DFT results

- scandium sesquisulfide (R-3), substitutional Ti on the Sc site (site 1 of 3), 1 of 12 replaced: SCAN net spin moment of the cell 1 μB, largest spin moment on one atom 0.705 μB